Simulation summary

Within r2SCAN meta-GGA, monoclinic Ag3Cu3AlSn (Pm) is found to have a lattice constant a of 4.796 Å, a unit cell dimension b of 4.407 Å, a c lattice constant of 5.885 Å, a ρ of 8.811 g/cm^3, a mean nearest-neighbour distance of 2.664 Å and a lattice angle β of the conventional cell of 90.65 degrees. Within PBE0, Ga2TiO5 (C2/c) (+1.6% uniaxial strain along [010]) is found to have a computed minimum direct energy gap of 4.838 eV. Within r2SCAN meta-GGA, tetragonal ordered Zr0.5Hf0.5O2 (P-4m2) is found to have a computed minimum direct energy gap of 4.865 eV. Within LAK, trigonal GaAlNSb (P3m1) (remark: doubtful) is found to have an average Fermi velocity of 5.672 10⁵ m/s. Within rev-vdW-DF2, orthorhombic ordered Ge0.25Si0.75C (Pmm2) ((001) in-plane biaxial strain of -3%) is found to have a volume of 11 Å3/atom. monoclinic ordered In0.5Ga0.5Sb (Cm) (Cm ordered phase, 54% dissimilar pairs) was studied in MACE-MPA-0 (machine-learned potential), where its G_H equals 21.18 GPa, its Hill Young's modulus E_H equals 54.86 GPa, its highest Γ-point phonon frequency of the simulation cell equals 195.9 cm-1, its energy per atom referenced to the Cm-ordered phase with 58% unlike pairs equals 4.220 meV atom⁻¹, its ν_VRH equals 0.295 and its empirical-model Hv equals 3.198 GPa. Within optB88-vdW, tetragonal Ti4Ru5Ni (P4/mmm) is found to have a density of states N(E) averaged over approximately E_F ± 0.2 eV of 0.911 states/eV per atom and a spin polarization ratio near the Fermi energy of -5.50 %. gamma-TiH (P4_2/mmc) ((001) in-plane biaxial strain of +2.4%) was studied in r2SCAN meta-GGA, where its lowest Γ-point phonon frequency excluding acoustic modes (imaginary reported as negative) equals 202.0 cm-1. monoclinic In2GeSiO7 (Cm) ((001) in-plane biaxial strain of -1%) was studied in SevenNet-0 (machine-learned potential), where its volume equals 13 Å3/atom. Within PBE0@PBE, orthorhombic In2GaP3 (Imm2) (under +6.75% shear between [010] and [001]) is found to have a computed electronic band gap of 2.0 eV. tetragonal KGaF4 (I4/mcm) was studied in PBEsol+D3(BJ), where its m_e* equals 0.70 m₀. Within DFT (PBEsol), Rb2O6IBr (Cm) (on the lattice of Cs2O6IBr) (remark: without LO-TO splitting) is found to have a highest-frequency Γ mode without LO–TO splitting of 782 cm-1. monoclinic ordered InP0.75As0.25 (Cm) ((001) in-plane biaxial strain of +1.5%) was studied in rSCAN, where its m_e* equals 0.05 m₀. An atomically thin sheet of MgFeClBr3 (+1% in-plane uniaxial strain perpendicular to the shortest lattice vector) was studied in HSEsol, where its max. atomic spin moment m_s equals 3.617 μB. Within PET-MAD-S 1.6 (machine-learned potential), tetragonal GaSb (I-4m2) (-1.5% uniaxial deformation along [110]) is found to have an E_strained − E_unstrained of 1.771 meV atom⁻¹ and a uniaxial stress σ (positive in tension) of -1.592 GPa. trigonal ZrSi4C3Ge2 (P3m1) was studied in SCAN (remark: doubtful: it includes the strain energy of another functional's geometry), where its formation energy equals 0.0 eV per atom. Within MACE-MPA-0+D3(BJ) (machine-learned potential), MgZn5O6 (R3) (-1.5% biaxial strain in the (10-10) plane) is found to have an E_strained − E_unstrained of 2.884 meV atom⁻¹ and an avg. in-plane stress (+ = tension) of -2.478 GPa. NaCu3F7 (C2/c) (-4.5% biaxial strain in the (010) plane, other dimensions held) was studied in DFT (PBE) (remark: doubtful), where its avg. in-plane stress (+ = tension) equals -8.937 GPa. Within DFT (PBE), hexagonal TaNb5N6 (P-6m2) (at 5 GPa) is found to have a volume of 11 Å3/atom. cubic TaWMoRu (F-43m) ((001) in-plane biaxial strain of +1%) was studied in AM05, where its computed electronic band gap equals 0.0 eV. trigonal AgCuAl (P3m1) was studied in MACE-MPA-0 (machine-learned potential), where its volume equals 15 Å3/atom. Hg2Mn3O8 (C2/m) was studied in r2SCAN meta-GGA (remark: doubtful), where its directional harmonic mean hole mass ⟨1/m_h*⟩⁻¹ equals 5.904 m₀. Within PBE+D3, Zn4As2S (P4/mmm) is found to have a volume of 19 Å3/atom. Within DFT (PBE), a sheet of BiSbSeTe2 (+4% biaxial strain in its plane) is found to have a mean nearest-neighbour distance of 3.074 Å, a thickness d from the bottommost to the topmost atom of 6.899 Å, a minimum first-shell coordination distance d_min of Se of 3.089 Å and a longest Se bond length in the first coordination shell of 3.147 Å.